Compound  Space group  Method  Result
1,4-dichlorobenzene (C6H4Cl2)  P2_1/c  r²SCAN+rVV10  elastic constant (C46) 1.6 GPa
triclinic C15H16O2S  P-1  r²SCAN+rVV10  elastic constant (C45) 0.5 GPa; elastic constant (C46) 1.2 GPa; elastic constant (C56) -0.3 GPa
monoclinic C5Zr6  C2/c  r2SCAN  elastic constant (C44) 150 GPa; elastic constant (C55) 149 GPa; elastic constant (C66) 147 GPa; elastic constant (C15) 10.1 GPa; elastic constant (C25) -7.7 GPa; elastic constant (C35) 0.3 GPa
hexagonal Co2Nb9S6  P-62m  r2SCAN  elastic constant (C11) 183 GPa; elastic constant (C12) 87.6 GPa; elastic constant (C13) 83.7 GPa; elastic constant (C33) 230 GPa; elastic constant (C44) 66.1 GPa
monoclinic Cu2HfSSe2  C2/m  r2SCAN  elastic constant (C44) 17.6 GPa; elastic constant (C55) 30.9 GPa; elastic constant (C66) 21.9 GPa; elastic constant (C15) 16.0 GPa; elastic constant (C25) 10.4 GPa; elastic constant (C35) 11.8 GPa
sinnerite (As4Cu6S9)  -  r2SCAN  elastic constant (C11) 119 GPa; elastic constant (C12) 38.2 GPa; elastic constant (C13) 39.6 GPa; elastic constant (C22) 112 GPa; elastic constant (C23) 46.4 GPa; elastic constant (C33) 107 GPa
monoclinic Na2(HPO3F)2·5H2O  C2/c  r²SCAN+rVV10  elastic constant (C46) -2.0 GPa
rhombohedral LiO6Sr3Ta  R-3c  r2SCAN  elastic constant (C11) 187 GPa; elastic constant (C12) 82.2 GPa; elastic constant (C13) 48.2 GPa; elastic constant (C33) 187 GPa; elastic constant (C44) 45.7 GPa; elastic constant (C14) -5.5 GPa
trigonal Cu8PdSc3  P3m1  r2SCAN  elastic constant (C11) 202 GPa; elastic constant (C12) 97.9 GPa; elastic constant (C13) 88.1 GPa; elastic constant (C33) 204 GPa; elastic constant (C44) 45.8 GPa; elastic constant (C14) -5.9 GPa
monoclinic CoGe4Pd3  Pm  r2SCAN  elastic constant (C46) -8.0 GPa
Cs2AuPS4  Pbcm  r²SCAN+rVV10  elastic constant (C44) 8.0 GPa; elastic constant (C55) 2.7 GPa; elastic constant (C66) 2.2 GPa
monoclinic Ba2InIr2  C2/c  r2SCAN  elastic constant (C44) 25.2 GPa; elastic constant (C55) 29.1 GPa; elastic constant (C66) 31.4 GPa; elastic constant (C15) -10.1 GPa; elastic constant (C25) -1.2 GPa; elastic constant (C35) -0.4 GPa